Calculations on Cs₂Cu₂IrO₆ (No. 166) with r²SCAN yield a dNN(Cu–O) of 1.82 angstrom, a dNN(Ir–O) of 1.92 angstrom and a dNN(Cs–O) of 3.12 angstrom.
With r²SCAN, we obtain for Zr₃PdS (No. 63) a dNN(Zr–S) of 2.50 angstrom and a dNN(Zr–Pd) of 2.75 angstrom.